First-principles data

Sn₂BiGaSe₂S₃ in Cm, No. 8 (lattice parameters set to Sn₂BiSbSe₂S₃ values) was studied in DFT-HSE06, where its calculated band gap equals 1.15 eV.